Simulation summary

With r2SCAN-D4//ωB97X-D3(BJ), we obtain for the reactant complex of the gas-phase protolysis Sc(Me-amd)Cp2 + HCl → ScCp2Cl + HMe-amd (singlet; HMe-amd: N,N'-dimethylacetamidine, Me-amd: N,N'-dimethylacetamidinate) (remark: not checked against measurements) an enthalpy at 298 K with respect to the infinitely separated reactants of -40.5 kJ/mol. Calculations on the product complex of the gas-phase abstraction Al(CH3)2Cl + O → Al(CH2)(CH3)Cl + OH (triplet) with PW6B95-D3(BJ)//ωB97X-D3(BJ) (remark: not checked against measurements) yield an enthalpy at 298 K with respect to the infinitely separated reactants of -224.9 kJ/mol. Calculations on the pre-reaction complex of the gas-phase protolysis Ga(C2H5)2Cl + HCl → Ga(C2H5)Cl2 + C2H6 (2S+1 = 1) with r2SCAN-D4//ωB97X-D3(BJ) (remark: not checked against measurements) yield an enthalpy at 298 K with respect to the infinitely separated reactants of -28.8 kJ/mol. With ωB97M-V//ωB97X-D3(BJ), we obtain for an intermediate structure in the gas-phase conversion of Mo(CO)5 and GeH4 into MoH(GeH3)(CO)5 by oxidative addition (S = 0, new bonds formed and old bonds not yet broken) (remark: not checked against measurements) an enthalpy at 298 K with respect to the infinitely separated reactants of -80.2 kJ/mol. Calculations on the initial complex of TaF5 with In(CH3)3 on the gas-phase ligand-exchange pathway to Ta(CH3)F4 + In(CH3)2F (2S+1 = 1) with PBE0-D3(BJ)//ωB97X-D3(BJ) (remark: not checked against measurements) yield an enthalpy at 298 K with respect to the infinitely separated reactants of -7.5 kJ/mol. With PW6B95-D3(BJ)//ωB97X-D3(BJ), we obtain for the reactant complex of the gas-phase abstraction Ti(N(CH3)2)2Cl2 + O → Ti(CH3NCH2)(N(CH3)2)Cl2 + OH (S = 1) (remark: not checked against measurements) an enthalpy at 298 K with respect to the infinitely separated reactants of -302.1 kJ/mol. Calculations on the product complex of the gas-phase ligand exchange Pt(MeCp)(CH3)3 + SiCl4 → Pt(MeCp)(CH3)2Cl + SiCl3CH3 (singlet) with PW6B95-D3(BJ)//ωB97X-D3(BJ) (remark: not checked against measurements) yield an enthalpy at 298 K with respect to the infinitely separated reactants of -33.6 kJ/mol. With PBE0-D3(BJ)//ωB97X-D3(BJ), we obtain for an intermediate of the gas-phase ligand exchange Pt(acac)2 + Al(CH3)2Cl → Pt(acac)Cl + Al(acac)(CH3)2 (singlet, with both the old and the new bonds; acac: acetylacetonate) (remark: not checked against measurements) an enthalpy at 298 K with respect to the infinitely separated reactants of -82.0 kJ/mol. With r2SCAN-D4//ωB97X-D3(BJ), we obtain for the reactant complex of the gas-phase abstraction Ru(MeCp)2 + CH3 → Ru(cyclo[C(CH2)CHCHCHCH])(MeCp) + CH4 (calculated as a doublet) (remark: not checked against measurements) an enthalpy at 298 K with respect to the infinitely separated reactants of 0.6 kJ/mol. With PBE0-D3(BJ)//ωB97X-D3(BJ), we obtain for the pre-reaction complex of the gas-phase protolysis WO(NH2)2F2 + NH3 → WO(NH2)3F + HF (2S+1 = 1) (remark: not checked against measurements) an enthalpy at 298 K with respect to the infinitely separated reactants of -71.4 kJ/mol. Calculations on the gas-phase encounter complex of WCl5 and Si(OSiH3)3 leading to WCl4 and SiCl(OSiH3)3 (triplet; second reactant: a molecular model of an E′ centre, which is a threefold Si with an unpaired electron; surface modeled: silica) with PBE0-D3(BJ)//ωB97X-D3(BJ) (remark: not checked against measurements; strong spin-orbit coupling is left out) yield an enthalpy at 298 K with respect to the infinitely separated reactants of -53.3 kJ/mol. Calculations on the product complex of the gas-phase ligand exchange InF3 + Al(N(CH3)2)3 → In(N(CH3)2)F2 + Al(N(CH3)2)2F (singlet) with PBE0-D3(BJ)//ωB97X-D3(BJ) (remark: not checked against measurements) yield an enthalpy at 298 K with respect to the infinitely separated reactants of -323.3 kJ/mol. Calculations on an intermediate of the gas-phase ligand exchange Ti(CH3)2Cp2 + AlCl3 → Ti(CH3)2CpCl + AlCpCl2 (singlet, with both the old and the new bonds) with ωB97M-V//ωB97X-D3(BJ) (remark: not checked against measurements) yield an enthalpy at 298 K with respect to the infinitely separated reactants of -12.3 kJ/mol. Calculations on the product complex of the gas-phase protolysis MnCp2 + HCl → MnCpCl + CpH (sextet) with PBE0-D3(BJ)//ωB97X-D3(BJ) (remark: not checked against measurements; a ground state's spin is unsure) yield an enthalpy at 298 K with respect to the infinitely separated reactants of -88.7 kJ/mol. Calculations on the pre-reaction complex of the gas-phase protolysis RuO(NH2)2F2 + NH3 → RuO(NH2)3F + HF (2S+1 = 1) with PW6B95-D3(BJ)//ωB97X-D3(BJ) (remark: not checked against measurements) yield an enthalpy at 298 K with respect to the infinitely separated reactants of -23.8 kJ/mol. Calculations on the product complex of the gas-phase ligand exchange Ru(Me-amd)2(CO)2 + AlCl3 → Ru(Me-amd)Cl(CO)2 + Al(Me-amd)Cl2 (singlet; Me-amd: N,N'-dimethylacetamidinate) with PBE0-D3(BJ)//ωB97X-D3(BJ) (remark: not checked against measurements) yield an enthalpy at 298 K with respect to the infinitely separated reactants of -198.6 kJ/mol. Calculations on the product complex of the gas-phase ligand metathesis SnCl4 + Al(N(CH3)2)3 → Sn(N(CH3)2)Cl3 + Al(N(CH3)2)2Cl (2S+1 = 1) with r2SCAN-D4//ωB97X-D3(BJ) (remark: not checked against measurements) yield an enthalpy at 298 K with respect to the infinitely separated reactants of -196.0 kJ/mol. Calculations on the initial complex of TaH2F3 with BH3 on the gas-phase ligand-exchange pathway to TaH3F2 + BH2F (2S+1 = 1) with ωB97M-V//ωB97X-D3(BJ) (remark: not checked against measurements) yield an enthalpy at 298 K with respect to the infinitely separated reactants of -176.2 kJ/mol. Calculations on the reactant complex of the gas-phase protolysis MoHCp2I + HI → MoCp2I2 + H2 (2S+1 = 1) with PBE0-D3(BJ)//ωB97X-D3(BJ) (remark: not checked against measurements) yield an enthalpy at 298 K with respect to the infinitely separated reactants of -26.3 kJ/mol. Calculations on the reactant complex of the gas-phase protolysis SiH(N(CH3)2)3 + HCl → SiHCl(N(CH3)2)2 + HN(CH3)2 (2S+1 = 1) with PW6B95-D3(BJ)//ωB97X-D3(BJ) (remark: not checked against measurements) yield an enthalpy at 298 K with respect to the infinitely separated reactants of -36.0 kJ/mol. Calculations on the initial complex of InF3 with Ga(CH3)3 on the gas-phase ligand-exchange pathway to In(CH3)F2 + Ga(CH3)2F (2S+1 = 1) with PBE0-D3(BJ)//ωB97X-D3(BJ) (remark: not checked against measurements) yield an enthalpy at 298 K with respect to the infinitely separated reactants of -65.2 kJ/mol. Calculations on an intermediate of the gas-phase ligand exchange CoCl2 + Zn(C2H5)2 → Co(C2H5)Cl + Zn(C2H5)Cl (quartet, with both the old and the new bonds) with ωB97M-V//ωB97X-D3(BJ) (remark: not checked against measurements) yield an enthalpy at 298 K with respect to the infinitely separated reactants of -86.5 kJ/mol. Calculations on the pre-reaction complex of the gas-phase protolysis In(CH3)(NH2)2 + NH3 → In(NH2)3 + CH4 (2S+1 = 1) with PW6B95-D3(BJ)//ωB97X-D3(BJ) (remark: not checked against measurements) yield an enthalpy at 298 K with respect to the infinitely separated reactants of -58.8 kJ/mol. With ωB97M-V//ωB97X-D3(BJ), we obtain for the product complex of the gas-phase ligand exchange PtHF5 + AlH3 → PtH2F4 + AlH2F (triplet) (remark: not checked against measurements; a species has a lower, rearranged form; strong spin-orbit coupling is left out) an enthalpy at 298 K with respect to the infinitely separated reactants of -882.2 kJ/mol.